Simulation summary

Crystal; Case; Theory; Remark; Adsorption energy (negative if bound) [eV]
ZrCl4 adsorbed on amorphous SiO2 with 2.1 OSiMe3 and 2.1 OH per nm²; coverage 0.69 per nm², intact; RPBE-D3//r2SCAN+rVV10; "not checked against measurements; distant slab atoms move, so it may depend on the cell's size; one small patch, and a learned potential made the glass; the surface is metastable, as it has a lower form"; -0.96